Calculated properties

m-phase ZrO2 (P21/c) with a germanium content of 3.12% of all cations, stress-free, Zr31GeO64 SQS supercell, one configuration by DFT-HSE06 => average clamped static dielectric constant 19.2, smallest principal component of the clamped static dielectric tensor 16.5, middle eigenvalue of the static dielectric tensor at fixed strain 19.7, highest principal static k value at fixed strain 21.5
Sc-substituted polar orthorhombic ZrO2 with Sc on 6.25% of cation sites, having compensating vacancies on 1.56% and uncompensated vacancies on 3.12% of its O sites, stress-free, Zr30Sc2O61 SQS supercell, one configuration by DFT (LDA) (remark: not checked against measurements) => average clamped static dielectric constant 25.4, mean electronic dielectric constant 6.04, low-frequency dielectric constant along [100], the long axis, at constant strain 21.4, εb at fixed strain (static) 26.2, εcc(0) at fixed strain, c being the polar axis 28.6
Ca-doped tetragonal (P42/nmc) Hf0.5Zr0.5O2 with Ca on 3.12% of cation sites and compensating vacancies on 1.56% of O sites, in-plane lattice fixed to the polar phase's (001) plane at -2% biaxial strain, most stable orientation of this phase, one Zr16Hf15CaO63 special quasirandom structure by DFT (LDA) (remark: the same calculation in r2SCAN+rVV10 missed its lab check) => average clamped static dielectric constant 41.8, static ε33^S/ε0 (axis 3 along both the film normal and the fourfold axis) 20.3, smallest principal component of the clamped static dielectric tensor 20.2, middle eigenvalue of the static dielectric tensor at fixed strain 45.1, highest principal static k value at fixed strain 60.0
P21/c monoclinic phase of HfO2 with Sr dopants at 3.12% of cation sites and charge-neutralizing O vacancies at 1.56% of sites, stress-free, Hf31SrO63 SQS supercell, one configuration by r2SCAN+rVV10 => average clamped static dielectric constant 17.4, smallest principal component of the clamped static dielectric tensor 14.5, middle eigenvalue of the static dielectric tensor at fixed strain 18.3, highest principal static k value at fixed strain 19.4
Hf0.5Zr0.5O2, polar orthorhombic Pca21 structure, O sublattice 1.56% vacant with no charge compensation, stress-free, Hf16Zr16O63 SQS supercell, one configuration by r2SCAN+rVV10 (remark: not checked against measurements) => average clamped static dielectric constant 22.9, mean electronic dielectric constant 5.09, low-frequency dielectric constant along [100], the long axis, at constant strain 20.2, εb at fixed strain (static) 24.7, εcc(0) at fixed strain, c being the polar axis 23.8
P21/c monoclinic phase of ZrO2 with Nd dopants at 6.25% of cation sites and charge-neutralizing O vacancies at 1.56% of sites, in-plane lattice fixed to the polar phase's (001) plane at +2% biaxial strain, most stable orientation of this phase, one Zr30Nd2O63 special quasirandom structure by DFT (LDA) (remark: not checked against measurements) => average clamped static dielectric constant 19.6, out-of-plane static dielectric constant at constant strain, long and twofold axes lying in the film plane 22.2, mean electronic dielectric constant 5.21, smallest principal component of the clamped static dielectric tensor 16.6, middle eigenvalue of the static dielectric tensor at fixed strain 19.9, highest principal static k value at fixed strain 22.3
Zr-alloyed CaTiO3 perovskite with 5 Zr on the Ti sublattice per 8 formula units, one stress-free quasi-random supercell, space group: P1, pseudocubic axes: a ≤ b ≤ c, single domain, temperature: 0 K, strain: fixed by r2SCAN+rVV10 with PBEsol's Born charges and ε∞ (remark: this method missed its lab check; the cell is polar, so this may be a frozen ferroelectric's response; r2SCAN+rVV10 overestimates undoped CaTiO3's permittivity) => average static dielectric constant 43.5, static relative permittivity along the a axis 45.0, b-axis static dielectric constant 50.4, static dielectric tensor component εcc 35.0
P21/c monoclinic phase of ZrO2 with Al dopants at 6.25% of cation sites and charge-neutralizing O vacancies at 1.56% of sites, in-plane lattice fixed to the polar phase's (001) plane at -1% biaxial strain, most stable orientation of this phase, one Zr30Al2O63 special quasirandom structure by DFT (LDA) (remark: not checked against measurements) => average clamped static dielectric constant 18.8, out-of-plane static permittivity at fixed strain, long axis along the film normal and twofold axis in plane 16.2, mean electronic dielectric constant 5.20, smallest principal component of the clamped static dielectric tensor 15.8, middle eigenvalue of the static dielectric tensor at fixed strain 19.9, highest principal static k value at fixed strain 20.8
rutile TiO2 supercell (8 formula units) with 2 Al and 1 Mo substituting for Ti atoms, Imm2 symmetry, lowest in energy of the configurations tested, zero-stress cell, axes as in ideal rutile (a ≤ b), single domain at constant strain and 0 K by DFT-PBEsol (remark: the same calculation in r2SCAN+rVV10 missed its lab check; the cell is polar, so this may be a frozen ferroelectric's response; undoped rutile TiO2 comes out much too soft) => average static dielectric constant 40.2, static relative permittivity along the a axis 34.6, b-axis static dielectric constant 34.6, static dielectric tensor component εcc 51.4
tetragonal (P42/nmc) Hf0.5Zr0.5O2 with Ba on 6.25% of the cation sites and compensating vacancies on 3.12% of the O sites, clamped to the polar phase's (111) plane at +2% biaxial strain, in its own lowest orientation, one quasi-random Hf15Zr15Ba2O62 cell by DFT-r2SCAN (remark: the same calculation in r2SCAN+rVV10 missed its lab check; the tetragonal cell is distorted, and is tetragonal only on average) => average clamped static dielectric constant 44.6, out-of-plane static permittivity at fixed strain, fourfold axis about 55° from the film normal 30.7, smallest principal component of the clamped static dielectric tensor 25.3, middle eigenvalue of the static dielectric tensor at fixed strain 29.1, highest principal static k value at fixed strain 79.3
periodic (001) heterostructure of rutile-structured TiO2 and ZrO2, 7 and 1 cation planes in turn, stress-free, space group Pmna, the ideal rutile cell's axes a ≤ b, single domain at 0 K and fixed strain by DFT (LDA) (remark: the same calculation in r2SCAN+rVV10 missed its lab check; one mode may be slightly unstable; undoped rutile TiO2 comes out much too soft) => average static dielectric constant 176, total (electronic + ionic) out-of-plane dielectric constant 235, static relative permittivity along the a axis 146, b-axis static dielectric constant 146, static dielectric tensor component εcc 235
polar orthorhombic (Pca21) ZrO2 with Mg on 3.12% of the cation sites and compensating vacancies on 1.56% of the O sites, (111) film at -2% biaxial strain, one quasi-random Zr31MgO63 cell by r2SCAN+rVV10 (remark: not checked against measurements) => average clamped static dielectric constant 24.0, out-of-plane static relative permittivity of the film, strain-clamped 25.5, mean electronic dielectric constant 4.98, low-frequency dielectric constant along [100], the long axis, at constant strain 20.1, εb at fixed strain (static) 24.5, εcc(0) at fixed strain, c being the polar axis 27.4
rutile TiO2 with 1 Y for Ti and 1 interstitial Li in 8 formula units, lowest arrangement found, stress-free, space group P1, the ideal rutile cell's axes a ≤ b, single domain at 0 K and fixed strain by DFT (LDA) (remark: the same calculation in r2SCAN+rVV10 missed its lab check; the cell is polar, so this may be a frozen ferroelectric's response; undoped rutile TiO2 comes out much too soft) => average static dielectric constant 57.4, static relative permittivity along the a axis 41.7, b-axis static dielectric constant 52.7, static dielectric tensor component εcc 77.7
monoclinic HfO2 (P21/c) missing 3.12% of its O atoms, with the resulting vacancies uncompensated, Hf32O62 supercell in its lowest-energy orientation, clamped to the 0% biaxially strained (111) plane of the polar phase by DFT (LDA) (remark: not checked against measurements; the monoclinic phase is strongly distorted) => average clamped static dielectric constant 22.7, static permittivity normal to the film at fixed strain, with its long axis at about 55° to the film's normal, its twofold axis at about 55° to the film's normal and the normal within its acute angle 19.8, mean electronic dielectric constant 5.52, smallest principal component of the clamped static dielectric tensor 15.7, middle eigenvalue of the static dielectric tensor at fixed strain 21.6, highest principal static k value at fixed strain 30.8
tetragonal (P42/nmc) HfO2 with La on 12.5% of the cation sites, Ce on 6.25% of the cation sites and compensating vacancies on 3.12% of the O sites, stress-free, one quasi-random Hf26La4Ce2O62 cell by DFT-HSE06 (remark: the same calculation in r2SCAN+rVV10 missed its lab check; the tetragonal cell is distorted, and is tetragonal only on average; the cell is held, and may deform if free) => average clamped static dielectric constant 25.9, smallest principal component of the clamped static dielectric tensor 22.9, middle eigenvalue of the static dielectric tensor at fixed strain 26.8, highest principal static k value at fixed strain 28.0
polar orthorhombic (Pca21) Hf0.5Zr0.5O2, (111) film at 0% biaxial strain, one quasi-random Hf16Zr16O64 cell by r2SCAN+rVV10 (remark: not checked against measurements) => average clamped static dielectric constant 22.9, out-of-plane static relative permittivity of the film, strain-clamped 23.0, mean electronic dielectric constant 4.90, low-frequency dielectric constant along [100], the long axis, at constant strain 20.0, εb at fixed strain (static) 24.8, εcc(0) at fixed strain, c being the polar axis 23.8